First-principles data

Formula & System & Functional & Remark & Result \\
\hline
wurtzite Al$_{0.67}$Sc$_{0.33}$N(0001) capacitor with short-circuited Pt(111) electrodes & 8 cation planes, zigzag-chain ordering, coherently strained fcc Pt, abrupt single-domain, Nb-substituted first electrode plane at the top interface, P toward the top interface & LDA on r2SCAN+rVV10 geometries & the same calculation in HSE06 missed its lab check; an electrode reconstructed & n-type Schottky barrier with polarisation pointing away from the interface 1.49 eV; n-type SBH (polarization into the interface) 1.32 eV; hole barrier height for polarization directed away from the interface 1.23 eV; Schottky barrier for holes Φ$_{Bp}$ (P toward the contact) 1.40 eV \\
non-crystalline Si$_2$N$_2$O with functional groups at areal densities of 1.7 nm⁻² (NH$_2$), 3.4 nm⁻² (OH) and 3.4 nm⁻² (NH) & etch step (*NH)(*O)SiF2 + HCl(g) → (*O)SiClF2···*NH2 (HCl adding across the Si-N back bond; once the site has reacted with 1 HF), before the step, the reacting Si has bonded neighbors F at 1.58 and 1.60 Å, O at 1.62 Å and N at 1.68 Å, simulation cell area 1.18 nm² & transition-state theory on RPBE//r2SCAN+rVV10 & r2SCAN+rVV10 missed its lab check on barriers; a higher saddle may lie on the way; a proton is already shared or passed in the adsorbed state; its edge-sharing tetrahedra may be unusually reactive; one patch of a glass that a learned potential made; one site of one small amorphous model; other bonds change too; the saddle covers only a later part of the step; the surface is metastable, as it has a lower form & base-10 logarithm of the first-order rate constant in s⁻¹ for reaction of the adsorbed reactant at 25 °C -2.2; base-10 logarithm of the first-order rate constant in s⁻¹ for reaction of the adsorbed reactant at 250 °C 4.1; base-10 logarithm of the first-order rate constant in s⁻¹ for reaction of the adsorbed reactant at 600 °C 7.5 \\
OH-terminated m-ZrO$_2$($\bar{1}$11) (4.5 bridging OH nm⁻²) & C atom (bonded to 2 C and F, and to Zr of the surface) of intact adsorbed hexafluorobutadiene, adsorbate coverage of 0.75 per nm² & r2SCAN ΔSCF on r2SCAN+rVV10 geometries & not checked against measurements & C 1s CLS vs. gaseous C$_4$F$_6$ (C bonded to 2 C and F) -3.65 eV; initial-state part of the C 1s shift (relative to C bonded to 2 C and F in gaseous C4F6) -1.97 eV; final-state (screening) part of the C 1s shift (relative to C bonded to 2 C and F in gaseous C4F6) -1.68 eV \\
gas-phase formation of Hf(CH$_3$O)$_3$(CH$_3$S) and CH$_3$OH from Hf(CH$_3$O)$_4$ and CH$_3$SH by protonolysis & - & transition-state theory with Eckart tunneling on PW6B95-D3(BJ)//ωB97X-D3(BJ) & the same calculation in ωB97M-V missed its lab check on rates & base-10 logarithm of the limiting high-pressure rate constant k$_∞$ in cm³ molecule⁻¹ s⁻¹ at 100 °C -17.3; base-10 logarithm of the limiting high-pressure rate constant k$_∞$ in cm³ molecule⁻¹ s⁻¹ at 200 °C -16.6; base-10 logarithm of the limiting high-pressure rate constant k$_∞$ in cm³ molecule⁻¹ s⁻¹ at 300 °C -16.1; base-10 logarithm of the limiting high-pressure rate constant k$_∞$ in cm³ molecule⁻¹ s⁻¹ at 400 °C -15.7 \\